DFT results

| compound | space group | case | theory | remark | substitution energy [eV] |
|---|---|---|---|---|---|
| orthorhombic CuCoCa2N2 | #47 | Ir dopant on a Co site (IrCo), 1 out of 4 | HSE | - | 0.7 |
| orthorhombic MoP2 | #36 | N dopant on a P site (NP) (5-fold site), 1 out of 24 | GGA-PBEsol | - | 1.9 |
| cubic CuNiMg2 | #225 | Ir dopant on a Cu site (IrCu), 1 out of 8 | GGA-PBEsol | - | -0.5 |
| cubic ordered Zn0.25Cd0.75Se | #215 | Hg dopant on a Zn site (HgZn), 1 out of 4 | SevenNet-0+D3(BJ) (machine-learned potential) | - | 1.0 |
| rhombohedral Sb2Se2Te | #160 | Ta dopant on a Sb site (TaSb) (next to 6 Se), 1 out of 14 | optB86b-vdW | doubtful: it includes the strain energy of another functional's geometry | 0.0 |
| TiCoGe | Pnma | Ga substituting for Ge, 1 in 8 | LDA | doubtful: it includes the strain energy of another functional's geometry | 0.6 |
| Pt4AgTe8 | I-4m2 | Se substituting for Te (4-fold site), 1 in 16 | OFR2 | doubtful: it includes the strain energy of another functional's geometry | 0.0 |
| tetragonal InNi5Te | #123 | Se dopant on a Te site (SeTe), 1 out of 4 | LDA | doubtful: it includes the strain energy of another functional's geometry | -0.3 |
| Ta2WSe4Te2 | P3m1 | P substituting for Te (site 1 of 2), 1 in 8 | r²SCAN | doubtful: it includes the strain energy of another functional's geometry | 0.2 |
| tetragonal In3S4 | #141 | Mg dopant on an In site (MgIn) (6-fold site), 1 out of 12 | N12 | doubtful: it includes the strain energy of another functional's geometry | -2.3 |
| AgZnPS4 | I-4 | As substituting for P, 1 in 5 | HSE | doubtful: it includes the strain energy of another functional's geometry | 1.0 |
| InGaSb2 | R3m | Ge substituting for In (site 2 of 2), 1 in 8 | r²SCAN | - | 1.2 |